Simulation summary

MgAl2SiN4 (space group I-42m)
functional: diffusion Monte Carlo on cohesion (with LDA's fixed nodes, against r²SCAN+rVV10)
DMC correction to the cohesive energy: -0.13 eV atom⁻¹